Calculated properties

At the r2SCAN+rVV10//rev-vdW-DF2 level, the decomposition of surface-bound NHN to surface-bound NH and nitrogen adatom on Ru(101̄5) (remark: the same calculation in rev-vdW-DF2 missed its lab check) shows an activation energy from the adsorbed reactant of 0.33 eV.
At the r2SCAN+rVV10//rev-vdW-DF2 level, the decomposition of surface-bound POF₃ to surface-bound PF₃ and oxygen adatom on Mo(110) (remark: the same calculation in rev-vdW-DF2 missed its lab check) shows an activation energy from the adsorbed reactant of 0.06 eV and an ETS − E(gas-phase reactant) of -1.84 eV.